With r2SCAN+U, we obtain for SrCo(PO4)2 (space group R-3) a number of electrons in occupied 3d states per Co atom of 6.9, an occupied Co 3d band center relative to the valence band maximum of -3.71 eV, a number of electrons in occupied 3p states per P atom of 1.0, an occupied P 3p band center relative to the valence band maximum of -4.99 eV, a number of electrons in occupied 2p states per O atom of 5.0 and an occupied O 2p band center relative to the valence band maximum of -2.82 eV.
Calculations on ZnNi2TeO6 (space group Pnnm) with r2SCAN+U yield a number of electrons in occupied 3d states per Zn atom of 9.9, an occupied Zn 3d band center relative to the valence band maximum of -5.48 eV, a number of electrons in occupied 3d states per Ni atom of 8.2, an occupied Ni 3d band center relative to the valence band maximum of -2.51 eV, a number of electrons in occupied 5s states per Te atom of 0.7 and an occupied Te 5s band center relative to the valence band maximum of -10.02 eV.
Calculations on HgSO4·3H2O (space group Cc) with r2SCAN+rVV10 yield a number of electrons in occupied 2p states per O atom of 5.0 and an occupied O 2p band center relative to the valence band maximum of -3.38 eV.
With DFT (r2SCAN), we obtain for Fe<sub>8</sub>Al<sub>4</sub>C (space group Pmm2) a number of electrons in occupied 3d states per Fe atom of 6.8, an occupied Fe 3d band centre relative to E<sub>F</sub> of -2.78 eV, a number of electrons in occupied 3p states per Al atom of 2.6, an occupied Al 3p band centre relative to E<sub>F</sub> of -4.11 eV, a number of electrons in occupied 2p states per C atom of 3.6 and an occupied C 2p band centre relative to E<sub>F</sub> of -5.55 eV.
With DFT (r2SCAN), we obtain for TiFeAs (space group Pnma) a number of electrons in occupied 4p states per As atom of 3.9 and an occupied As 4p band centre relative to E<sub>F</sub> of -5.02 eV.
With DFT (r2SCAN), we obtain for Sr<sub>2</sub>Mg<sub>6</sub>Al<sub>3</sub> (space group P-62m) a number of electrons in occupied 3p states per Al atom of 3.5 and an occupied Al 3p band centre relative to E<sub>F</sub> of -1.48 eV.
With DFT (r2SCAN), we obtain for KC<sub>3</sub>O<sub>4</sub>N<sub>3</sub> (space group C2/m) a number of electrons in occupied 3p states per K atom of 6.0, an occupied K 3p band center relative to the valence band maximum of -12.28 eV, a number of electrons in occupied 2p states per C atom of 2.4, an occupied C 2p band center relative to the valence band maximum of -5.62 eV, a number of electrons in occupied 2p states per O atom of 4.4 and an occupied O 2p band center relative to the valence band maximum of -4.05 eV.
With DFT (r2SCAN), we obtain for Li<sub>2</sub>ScNpO<sub>6</sub> (space group R3) a number of electrons in occupied 3d states per Sc atom of 1.1, an occupied Sc 3d band center relative to the valence band maximum of -2.58 eV, a number of electrons in occupied 6d states per Np atom of 1.7, an occupied Np 6d band center relative to the valence band maximum of -3.43 eV, a number of electrons in occupied 5f states per Np atom of 3.5 and an occupied Np 5f band center relative to the valence band maximum of -2.09 eV.
With DFT (r2SCAN), we obtain for Ba<sub>2</sub>Pt<sub>5</sub>Ge<sub>4</sub> (space group Cmce) a number of electrons in occupied 5p states per Ba atom of 6.0, an occupied Ba 5p band centre relative to E<sub>F</sub> of -13.87 eV, a number of electrons in occupied 5d states per Pt atom of 9.1, an occupied Pt 5d band centre relative to E<sub>F</sub> of -3.62 eV, a number of electrons in occupied 4s states per Ge atom of 1.5 and an occupied Ge 4s band centre relative to E<sub>F</sub> of -9.20 eV.
With DFT (r2SCAN), we obtain for MgTiAuIn (space group P4mm) a number of electrons in occupied 5p states per In atom of 2.7 and an occupied In 5p band centre relative to E<sub>F</sub> of -3.09 eV.
With DFT (r2SCAN), we obtain for La<sub>2</sub>Al<sub>2</sub>Ge<sub>2</sub>C (space group C2/m) a number of electrons in occupied 5d states per La atom of 1.9, a number of electrons in occupied 4f states per La atom of 0.2, an occupied La 4f band centre relative to E<sub>F</sub> of -1.61 eV, a number of electrons in occupied 3p states per Al atom of 1.7, a number of electrons in occupied 4s states per Ge atom of 1.3 and an occupied Ge 4s band centre relative to E<sub>F</sub> of -8.32 eV.
Calculations on HfZr<sub>2</sub> (space group Cmcm) with DFT (r2SCAN) yield a number of electrons in occupied 5d states per Hf atom of 3.0, an occupied Hf 5d band centre relative to E<sub>F</sub> of -1.67 eV, a number of electrons in occupied 4d states per Zr atom of 3.1 and an occupied Zr 4d band centre relative to E<sub>F</sub> of -1.60 eV.
Calculations on Y<sub>3</sub>NiB<sub>7</sub> (space group Cmcm) with DFT (r2SCAN) yield a number of electrons in occupied 4d states per Y atom of 2.1, an occupied Y 4d band centre relative to E<sub>F</sub> of -3.18 eV, a number of electrons in occupied 3d states per Ni atom of 8.6, an occupied Ni 3d band centre relative to E<sub>F</sub> of -2.94 eV, a number of electrons in occupied 2p states per B atom of 2.5 and an occupied B 2p band centre relative to E<sub>F</sub> of -4.04 eV.
With DFT (r2SCAN), we obtain for Zr<sub>2</sub>Ag<sub>2</sub>Zn<sub>15</sub> (space group R-3m) a number of electrons in occupied 4d states per Zr atom of 3.7, an occupied Zr 4d band centre relative to E<sub>F</sub> of -1.80 eV, a number of electrons in occupied 4d states per Ag atom of 9.8, an occupied Ag 4d band centre relative to E<sub>F</sub> of -5.36 eV, a number of electrons in occupied 3d states per Zn atom of 10 and an occupied Zn 3d band centre relative to E<sub>F</sub> of -7.83 eV.
Calculations on CoRhAs (space group F-43m) with DFT (r2SCAN) yield a number of electrons in occupied 3d states per Co atom of 7.9, an occupied Co 3d band centre relative to E<sub>F</sub> of -1.74 eV, a number of electrons in occupied 4d states per Rh atom of 8.3, an occupied Rh 4d band centre relative to E<sub>F</sub> of -2.98 eV, a number of electrons in occupied 4s states per As atom of 1.5 and an occupied As 4s band centre relative to E<sub>F</sub> of -12.73 eV.
With r2SCAN+rVV10, we obtain for Y<sub>4</sub>IrTe<sub>2</sub>Se (space group P2/m) a number of electrons in occupied 5p states per Te atom of 4.6, an occupied Te 5p band centre relative to E<sub>F</sub> of -3.73 eV, a number of electrons in occupied 4p states per Se atom of 4.7 and an occupied Se 4p band centre relative to E<sub>F</sub> of -4.76 eV.
Calculations on Th<sub>2</sub>OsZn (space group P2<sub>1</sub>/m) with DFT (r2SCAN) yield a number of electrons in occupied 3d states per Zn atom of 9.9 and an occupied Zn 3d band centre relative to E<sub>F</sub> of -7.48 eV.
With DFT (r2SCAN), we obtain for Sc<sub>2</sub>Pt<sub>3</sub>Zn<sub>2</sub> (space group C2/m) a number of electrons in occupied 3d states per Sc atom of 1.9, an occupied Sc 3d band centre relative to E<sub>F</sub> of -2.86 eV, a number of electrons in occupied 5d states per Pt atom of 9.1, an occupied Pt 5d band centre relative to E<sub>F</sub> of -3.58 eV, a number of electrons in occupied 3d states per Zn atom of 10 and an occupied Zn 3d band centre relative to E<sub>F</sub> of -7.40 eV.
With DFT (r2SCAN), we obtain for Sr<sub>3</sub>Pd<sub>20</sub>Si<sub>6</sub> (space group Fm-3m) a number of electrons in occupied 4d states per Pd atom of 9.4, an occupied Pd 4d band centre relative to E<sub>F</sub> of -3.08 eV, a number of electrons in occupied 3p states per Si atom of 2.8 and an occupied Si 3p band centre relative to E<sub>F</sub> of -4.26 eV.
With r2SCAN+rVV10, we obtain for CH3O7PrS (space group P43) a number of electrons in occupied 5d states per Pr atom of 1.1, an occupied Pr 5d band center relative to the valence band maximum of -3.85 eV, a number of electrons in occupied 1s states per H atom of 0.5, an occupied H 1s band center relative to the valence band maximum of -6.11 eV, a number of electrons in occupied 2p states per C atom of 1.9 and an occupied C 2p band center relative to the valence band maximum of -5.87 eV.
Calculations on Pd<sub>2</sub>In<sub>2</sub>Al (space group P-3m1) with DFT (r2SCAN) yield a number of electrons in occupied 4d states per Pd atom of 9.3, an occupied Pd 4d band centre relative to E<sub>F</sub> of -3.78 eV, a number of electrons in occupied 5s states per In atom of 1.0, an occupied In 5s band centre relative to E<sub>F</sub> of -6.46 eV, a number of electrons in occupied 5p states per In atom of 2.1 and an occupied In 5p band centre relative to E<sub>F</sub> of -3.58 eV.
With DFT (r2SCAN), we obtain for La<sub>2</sub>CuZnSi<sub>2</sub> (space group P-6m2) a number of electrons in occupied 5d states per La atom of 2.2, an occupied La 5d band centre relative to E<sub>F</sub> of -2.21 eV, a number of electrons in occupied 4f states per La atom of 0.2, an occupied La 4f band centre relative to E<sub>F</sub> of -1.71 eV, a number of electrons in occupied 3d states per Cu atom of 9.7 and an occupied Cu 3d band centre relative to E<sub>F</sub> of -3.31 eV.
Calculations on BaAg2SiSe3S (space group Cm) with r2SCAN+rVV10 yield a number of electrons in occupied 4d states per Ag atom of 9.9, an occupied Ag 4d band center relative to the valence band maximum of -4.09 eV, a number of electrons in occupied 5p states per Ba atom of 6.0, an occupied Ba 5p band center relative to the valence band maximum of -13.53 eV, a number of electrons in occupied 3p states per Si atom of 2.3 and a number of electrons in occupied 4p states per Se atom of 4.9.
With DFT (r2SCAN), we obtain for BaNiAgP (space group P4/nmm) a number of electrons in occupied 3p states per P atom of 4.3 and an occupied P 3p band centre relative to E<sub>F</sub> of -3.91 eV.
Calculations on Ca<sub>4</sub>PdPt (space group C2/c) with DFT (r2SCAN) yield a number of electrons in occupied 4d states per Pd atom of 9.7, an occupied Pd 4d band centre relative to E<sub>F</sub> of -3.03 eV, a number of electrons in occupied 5d states per Pt atom of 9.6 and an occupied Pt 5d band centre relative to E<sub>F</sub> of -2.89 eV.
With DFT (r2SCAN), we obtain for BaScPd<sub>2</sub> (space group P4/mmm) a number of electrons in occupied 5p states per Ba atom of 5.9, an occupied Ba 5p band centre relative to E<sub>F</sub> of -14.06 eV, a number of electrons in occupied 3d states per Sc atom of 1.7, an occupied Sc 3d band centre relative to E<sub>F</sub> of -2.49 eV, a number of electrons in occupied 4d states per Pd atom of 9.5 and an occupied Pd 4d band centre relative to E<sub>F</sub> of -3.19 eV.
With DFT (r2SCAN), we obtain for K<sub>3</sub>PaF<sub>7</sub> (space group Cm) a number of electrons in occupied 3p states per K atom of 6.0, an occupied K 3p band center relative to the valence band maximum of -14.61 eV, a number of electrons in occupied 6d states per Pa atom of 1.1, an occupied Pa 6d band center relative to the valence band maximum of -7.21 eV, a number of electrons in occupied 5f states per Pa atom of 1.7 and an occupied Pa 5f band center relative to the valence band maximum of -2.62 eV.
With r2SCAN+rVV10, we obtain for Rb3NaAg2As2 (space group Pm) a number of electrons in occupied 4p states per As atom of 4.5 and an occupied As 4p band center relative to the valence band maximum of -1.02 eV.
Calculations on CrSnO4 (space group I-4m2) with r2SCAN+U yield a number of electrons in occupied 3d states per Cr atom of 3.9, an occupied Cr 3d band centre relative to E<sub>F</sub> of -3.01 eV, a number of electrons in occupied 5s states per Sn atom of 0.6, an occupied Sn 5s band centre relative to E<sub>F</sub> of -6.89 eV, a number of electrons in occupied 5p states per Sn atom of 0.8 and an occupied Sn 5p band centre relative to E<sub>F</sub> of -4.61 eV.
Calculations on CaAc<sub>2</sub>PtO<sub>6</sub> (space group P2<sub>1</sub>/c) with DFT (r2SCAN) yield a number of electrons in occupied 2p states per O atom of 4.9 and an occupied O 2p band center relative to the valence band maximum of -2.73 eV.
With DFT (r2SCAN), we obtain for Pd<sub>8</sub>GeTe<sub>2</sub> (space group C2/m) a number of electrons in occupied 4d states per Pd atom of 9.3, an occupied Pd 4d band centre relative to E<sub>F</sub> of -2.94 eV, a number of electrons in occupied 4s states per Ge atom of 1.4, an occupied Ge 4s band centre relative to E<sub>F</sub> of -9.59 eV, a number of electrons in occupied 4p states per Ge atom of 2.7 and an occupied Ge 4p band centre relative to E<sub>F</sub> of -4.22 eV.
With DFT (r2SCAN), we obtain for ScHfIrAu (space group P4mm) a number of electrons in occupied 3d states per Sc atom of 1.8, an occupied Sc 3d band centre relative to E<sub>F</sub> of -2.71 eV, a number of electrons in occupied 5d states per Hf atom of 3.0, an occupied Hf 5d band centre relative to E<sub>F</sub> of -3.31 eV, a number of electrons in occupied 5d states per Ir atom of 8.0 and an occupied Ir 5d band centre relative to E<sub>F</sub> of -3.53 eV.